Computed values

When orthorhombic AgBC4P2N2 [Cmm2] is calculated with r2SCAN (remark: doubtful), the me* is 2.65 mₑ.
We ran LDA on hexagonal MnFe3 [P63/mmc] and found that its net magnetization is 2.8 μB per atom.